First-principles data

hexagonal intermetallic Zr5ZnSn3 (space group P63/mcm), In on the Zn site (InZn), 1 out of 4 | r2SCAN | density of states within about 0.4 eV of the Fermi level 0.669 states/eV per atom
monoclinic magnesium beryllium telluride MgBe2Te3 (space group Cc), B on the Be site (BBe) (site 1 of 2), 1 out of 12 | r2SCAN | net spin moment of the cell 1 μB | largest spin moment on one atom 0.327 μB
orthorhombic intermetallic MnPt3Cu (space group Cmcm), (001) slab, t_film = 5.8 Å | PBEsol (remark: not the ground state) | net magnetic moment 0.88 μB per atom
orthorhombic aluminum indium antimonide AlInSb2 (space group Amm2) | HSE06 (remark: doubtful: the cells may differ in a second way, such as a distortion that only some of them made, so their differences needn't come from the stated change) | density of states within about 0.4 eV of the Fermi level 0.314 states/eV per atom